First-principles data

Task: estimate the r²SCAN result for monoclinic CsRbAu2Te2Se4 (C2, No. 5) (+0.5% uniaxial strain along [100]).
Answer: longest distance from Rb to its first shell of neighbours 3.993 Å and mean transverse strain -0.161 %

Task: estimate the r²SCAN result for monoclinic K2CaSnS4 (P2/m, No. 10).
Answer: calculated band gap 0.9 eV

Q: What does GGA-PBEsol give for La2PtAuZn4 (Amm2)?
A: The energy of formation is -0.6 eV per atom.

Task: estimate the GGA-PBEsol result for tetragonal HfZrMo2Ge2 (I4mm, No. 107).
Answer: lowest optical phonon at the zone centre (negative if imaginary) 102.7 cm⁻¹

Task: estimate the HSE result for triclinic Li2MgGeSeS3 (P1, No. 1).
Answer: energy of formation -1.1 eV per atom

Task: estimate the EAM (force field) result for Ti2PtPd (Cmmm).
Answer: bulk modulus 147 GPa

Q: What does r²SCAN give for trigonal BaIrSiO6 (P312, No. 149) (-1% uniaxial strain along [11-20])?
A: The lowest optical phonon at the zone centre (negative if imaginary) is 86.77 cm⁻¹.

Task: estimate the r²SCAN result for rhombohedral CsVCl6 (R-3, No. 148).
Answer: energy of formation -1.5 eV per atom